Calculations on the (11-20) surface of TaWN2 (P3m1) (4.5 Å film) with r2SCAN (remark: doubtful: it includes the strain energy of another functional's geometry) yield a surface energy γ of 1.4 J/m^2.
Calculations on the (1 0 0) surface plane of tetragonal LuNi2B2C (I4/mmm, No. 139) (slab thickness = 6.9 Å) with r2SCAN yield a surface energy γ of 2.5 J/m^2.
Calculations on the (0 1 0) surface plane of monoclinic VNbO4 (P21/c, No. 14) (slab thickness = 9.4 Å) with PBEsol yield a surface energy γ of 1.0 J/m^2.
Calculations on the (010) surface of InSn (C2/m) (11.5 Å film) with PBEsol yield a surface energy γ of 0.4 J/m^2.